{"compound": "AuSb", "space_group": "Pnma", "system": "In substituting for Sb, 1 in 16", "method": "BEEF-vdW", "remark": "doubtful: it includes the strain energy of another functional's geometry", "substitution energy [eV]": -0.33}